Simulation summary

hybrid DFT (HSE06) gives hexagonal WSi2 (P6222) (-3.6% biaxial strain in the (0001) plane) a calculated direct band gap of 1.156 eV. AM05 predicts that Lu2CoRu5B4 (Cmmm) (-1% biaxial strain in the (010) plane) has a DOS within ~0.4 eV of EF of 0.635 states/eV per atom, an energy difference ΔE with respect to the unstrained lattice of 2.879 meV per atom and a mean in-plane stress σ∥ (positive = tensile) of -4.013 GPa. MACE-MPA-0 (machine-learned potential) predicts that ZrTa3AlC5 (#160) (-1.5% axial strain in the [0001] direction) has an energy difference ΔE with respect to the unstrained lattice of 3.634 meV per atom and a σ (uniaxial, tension positive) of -6.809 GPa. DFT (PBEsol) predicts that MoIrGe (P4/nmm) has a calculated density of 12.97 g/cm³, an avg. NN distance rNN of 2.566 Å, a lattice constant a of 3.745 Å, a c of 6.590 Å and a mean Mo-site bond distance (CN = 12) of 2.725 Å.